AsH3 adsorbed on α-cristobalite SiO2(101) with 4.9 × 10¹⁴ single silanols per cm² (non-dissociative adsorption, θ = 0.61 nm⁻²) was studied in r²SCAN+rVV10, where its d_min(As_ads···H_surf), nonbonded equals 2.59 Å and its largest-magnitude change in As-H bond length on adsorption (signed) equals -0.007 Å.

The reaction 1/2 O2(g) → O(surface) on aluminum (100) surface, bare before adsorption, with 18.9 × 10¹⁴ O atoms/cm² adsorbed (surface area of 1.27 nm² per cell) was studied in r²SCAN+rVV10 (remark: this method missed its lab check; a rebuilt layer, which a real surface needn't reach), where its average reaction energy from zero to this coverage equals -5.16 eV and its average reaction energy from 12.6 per nm² to this coverage equals -5.32 eV.